Computed values

1. ReB2-type RuB2 (P63/mmc): rVV10 DOS within ~0.2 eV of EF 0.421 states/eV per atom
2. gray As (R-3m): HISS DOS within ~0.2 eV of EF 0.033 states/eV per atom